First-principles data

Crystal & System & Theory & Remark & Result \\
\hline
[Ni(C$_{6}$H$_{18}$N$_{4}$)(H$_{2}$O)$_{2}$]²⁺ dissolved in water & octahedral, triplet, ligand bound by 4 amine N; ligand, in any protonation state: triethylenetetramine & B3LYP-D4/C-PCM with no outer waters & - & r(Ni–N_amine) 2.113 Å; Ni–O$_{w}$ bond distance 2.177 Å \\
reaction Hf(CH3O)(MeCp)2(NH2)* → Hf(CH3O)(MeCp)2(NH)* + H* on Hf/N-terminated HfN(100) & - & optB88-vdW//rev-vdW-DF2 & the same calculation in rev-vdW-DF2 missed its lab check & activation energy from the adsorbed reactant 1.35 eV \\
hydroxylated monoclinic ZrO2(-111), with 4.5 bridging OH per nm² & Ru atom (bonded to 8 C) of intact adsorbed RuCpEt(CO)2, coverage 0.75 per nm² & r2SCAN on r2SCAN+rVV10 geometries & - & Bader charge on Ru in the ground state 0.76 e; Ru Bader charge (core-hole state, incl. hole charge) 0.40 e; gain in QTAIM electron population of the adsorbate due to the core hole (exaggerates the charge transfer) 0.09 \\
Si (silicon) & arsenic–selenium defect pair (As$_{\mathrm{Si}}$–Se$_{\mathrm{Si}}$), charge 0, spin 1/2, about C3v symmetry, nucleus: As with 3 Si at 2.38 Å, part of the defect, 4.05 Å from the atom with the most spin & hybrid DFT (HSE06) & probably depends on the cell's size; rough, as it's sensitive to the k-mesh; the isotropic part lacks core polarization; in a test radical the isotropic part was over 25% off the all-electron value & A$_{iso}$(⁷⁵As) 69.6 MHz; axial hyperfine interaction parameter b for ⁷⁵As (where A∥ = a + 2b) 0.60 MHz \\
bare cubic zinc-blende ZnS(110) & etch step SOCl2(g) → Cl (on 1 Zn) + SOCl (on 1 S) (SOCl2 breaking its S-Cl bond), 1.22 nm² surface cell & r2SCAN+rVV10 & - & change in zero-point energy on adsorption, before reaction 0.02 eV; change in zero-point energy from the separated reactants to the product 0.01 eV \\
MoO2Br2 adsorbed on Mo(321) precovered with 16.2 B per nm² & 1.11 nm² cell & RPBE//rev-vdW-DF2 & the same calculation in rev-vdW-DF2 missed its lab check on clean surfaces; it may split as it lands; the search may have missed a lower arrangement of the layer & energy of adsorption (negative = exothermic) -1.92 eV \\
Ta$_{2}$O$_{5}$ in the amorphous state & reaction Ta-O + CH3OH → Ta-OCH3 + H-O of one molecule with one Ta-O bond, at one 1.97 Å bond picked for a low transition state and for a low product, with the attacked Ta bonded to 6 O, and the leaving O to 2 Ta at an angle of 171° to the bond, with the molecule beside it, before it reacts & r2SCAN+rVV10 & a learned potential made the glass; other bonds change too & net Bader charge of the tantalum atom under attack 2.96 e; net Bader charge on the departing O -1.17 e; QTAIM charge of the molecule's O atom -1.22 e; q$_{Bader}$(transferred H) 0.65 e \\
ZnSnO$_{3}$ in the amorphous state & reaction Sn-O + H2O → Sn-OH + H-O of one molecule with one Sn-O bond, one 2.29 Å bond taken as a low-product site, its attacked Sn bound to 6 O and its leaving O bound to 2 Zn and 2 Sn at 97°, 102° and 133° to the bond & r2SCAN+rVV10 & a learned potential made the glass & zero-point energy correction to the pre-reaction complex energy (relative to the free gas and the empty glass) 0.14 eV \\